First-principles data

Crystal, Space group, Functional, Remark, ΔEf [eV/atom]
orthorhombic ZnGaSnSb3, "Imm2, no. 44", DFT (PBEsol), -, 0.0
tetragonal TiIrNi2Ge2, "P4mm, no. 99", DFT-LDA, doubtful: it includes the strain energy of another functional's geometry, -0.4
trigonal TiV2SSe5, "P3m1, no. 156", SCAN+rVV10, doubtful: it includes the strain energy of another functional's geometry, -1.0
rhombohedral Sr4RhAg3, "R-3m, no. 166", DFT-LDA, doubtful: it includes the strain energy of another functional's geometry, -0.2